{"compound": "β-ZrF4(100) surface", "system": "reaction Zr(NMe2)* + 3 F* → Zr vacancy + ZrF3(NMe2)(g) at a top Zr atom (originally bonded to 6 F), A = 1.54 nm² per surface cell", "method": "rev-vdW-DF2//r²SCAN+rVV10", "remark": "not checked against measurements", "ΔE_des of the etch product [eV]": 3.01}
{"compound": "a-SiO2 (4.1 OH/nm²)", "system": "reaction [C2H2N3]* + Ru(tmm)(CO)3 → [C2H2N3]Ru(tmm)(CO)2* + CO (Ru(tmm)(CO)3 = tricarbonyl(trimethylenemethane)ruthenium) at a full inhibitor layer of 1,2,4-triazole (bound by triazole + OH* → C2H2N3* + H2O; 3.4 per nm²), slab cell with a surface area of 1.45 nm²", "method": "optB88-vdW//r²SCAN+rVV10", "remark": "not checked against measurements; one patch of a glass that a learned potential made; the slab has a lower form", "energy change of reaction from isolated reactants to adsorbed products [eV]": 0.19, "energy of the separated products relative to the separated reactants [eV]": 0.41}